Calculated properties

Formula, Case, Theory, Remark, net Ir GPC at 200 °C [atoms/nm²], net Ir GPC at 300 °C [atoms/nm²]
thermal Ir ALD on Ir(111) (Ir(hfac)(CO)2/purge/O2/purge/CH3OH/purge), "doses: 10 Pa for 2 s then 100 Pa for 10 s then 100 Pa for 10 s, with 5 s purges, hfac: hexafluoroacetylacetonate", a mean-field microkinetic model on rev-vdW-DF2 (worse than guessing on published processes), "this model missed its lab check; the model has no sink for the precursor's carbon, so any that stays limits growth; self-limited growth", 0.38, 1.1